When the reaction O-H* + MoF6 → O-MoF5* + HF on disordered RuO2/Ru(0001) with 3.8 OH nm⁻², a stand-in for ruthenium's native oxide (surface cell area 1.57 nm²) is calculated with optB88-vdW//r²SCAN+rVV10 (remark: not checked against measurements; its electronic state is in doubt; one patch of a glass that a learned potential made; the reference surface relaxed to a lower form), the desorption energy of the gaseous product is 0.65 eV.
We ran HSE06-D3(BJ)//r²SCAN+rVV10 on the reaction O-H* + O-W(NtBu)2(NMe2)* → (O)2W(NtBu)2* + HNMe2 (later ligand exchange; following O-H* + W(NtBu)2(NMe2)2 → O-W(NtBu)2(NMe2)* + HNMe2; the grafted W is bonded to one O and one OH of the surface) on amorphous InGaZnO4 with 6.9 OH per nm² (1.16 nm² cell) (remark: not checked against measurements; includes a rearrangement after desorption; one patch of a glass that a learned potential made) and found that its desorption energy of the gaseous product is -0.53 eV.
When the reaction O-H* + SiMe2(NMe2)2 → O-SiMe2(NMe2)* + HNMe2 (first ligand exchange) on silanol-terminated SiO2(101) in the α-cristobalite structure, αOH = 4.9 OH/nm² (single silanols only) (1.63 nm² supercell) is calculated with HSE06-D3(BJ)//r²SCAN+rVV10 (remark: not checked against measurements; includes a rearrangement after desorption; the by-product is still bonded), the desorption energy of the gaseous product is -0.64 eV.
We ran rev-vdW-DF2//r²SCAN+rVV10 on the etch step *RhCl2 + *Cl → RhCl3(g) (the Rh is an adatom, and takes Cl from the terrace) on Rh(111) with 6.0 Cl/nm² on the terrace (0.99 nm² supercell) (remark: not checked against measurements; its electronic state is in doubt; r2SCAN+rVV10's magnetism here may be an artefact; the open-shell product is less sure) and found that its desorption energy of the gaseous product is 3.61 eV and its desorption energy of the gaseous product (from its lowest adsorbed form found) is 3.68 eV.
We ran rev-vdW-DF2//r²SCAN+rVV10 on the reaction O-H* + W(NtBu)2(NMe2)2 → O-W(NtBu)2(NMe2)* + HNMe2 (first ligand exchange) on hydroxylated (0001) surface of α-Al2O3 with a bridging OH density of 15.3 nm⁻² (1.37 nm² supercell) (remark: not checked against measurements; includes a rearrangement after desorption; other bonds change too) and found that its desorption energy of the gaseous product is -0.72 eV.
When the etch step *WBr3 + *Br → WBr4(g) (the W is an adatom, and takes Br from the terrace) on W(110) with 0.9 Br per nm² on its terrace (1.13 nm² cell) is calculated with rev-vdW-DF2//r²SCAN+rVV10 (remark: not checked against measurements; the open-shell product is less sure), the desorption energy of the gaseous product (from its lowest adsorbed form found) is 5.82 eV.
We ran ωB97M-V//r²SCAN+rVV10 on the reaction H* + H* → H2(g) (recombinative desorption; both atoms leave one Si atom) with both atoms from the first of two neighbouring top atoms that aren't dimerised (SiH-H and SiH-H) on H-terminated Si(001)-(2×1) under +1.5% biaxial strain (2.44 nm² supercell) (remark: not checked against measurements; includes a rearrangement after desorption) and found that its desorption energy of the gaseous product is -0.11 eV.
We ran ωB97M-V//r²SCAN+rVV10 with a CCSD(T) cluster correction on the reaction SiH2Cl* + H* → SiH2* + HCl(g) (elimination from an adsorbed fragment; the group's Cl leaves with the other site's H, and its Si atom bonds to that site) at an atom of a step's edge and a top atom bonded to it (C-SiH2Cl and Si-H) on stepped 4H-SiC(0001) surface with bilayer steps, H-terminated except at the reaction site (2.62 nm² supercell) (remark: not checked against measurements) and found that its desorption energy of the gaseous product is 0.15 eV.
We ran r²SCAN+rVV10 on the etch step *Ru + *OH + HBr(g) → *Ru-Br + H2O(g) (HBr turning OH into H2O; once the site has reacted with 1 HBr) on Ru(0001), with a quarter layer of O in hcp hollows (2×2) (1.01 nm² supercell) (remark: not checked against measurements; a better way to the gas may need less; other bonds change too; the reference surface relaxed to a lower form) and found that its desorption energy of the gaseous product is 0.45 eV.
We ran RPBE//r²SCAN+rVV10 on the etch step *ReCl4 + *Cl → ReCl5(g) (the Re is an adatom, and takes Cl from the terrace) on Re(0001) with 1.0 Cl/nm² on the terrace (1.05 nm² supercell) (remark: not checked against measurements; a structure isn't fully relaxed; the open-shell product is less sure) and found that its desorption energy of the gaseous product (from its lowest adsorbed form found) is 3.06 eV.
When the reaction H* + H* → H2(g) (recombinative desorption) at neighbouring atoms of two dimers in one row (Ge-H and Si-H) on clean Ge(001)-(2×1) apart from the reaction site (2.56 nm² supercell) is calculated with RPBE//r²SCAN+rVV10 (remark: not checked against measurements; includes a rearrangement after desorption), the desorption energy of the gaseous product is -0.18 eV.
When the etch step *Al + *NH + HCl(g) + H2O(g) → *Al-Cl + *NH-H + H2O(g) (HCl splitting its H-Cl bond over Al and NH, with H2O as the proton's relay) on AlN(10-10), with one F on each top Al and one H on each top N (0.93 nm² cell) is calculated with rev-vdW-DF2//r²SCAN+rVV10 (remark: not checked against measurements; a better way to the gas may need less), the desorption energy of the gaseous product is 0.59 eV.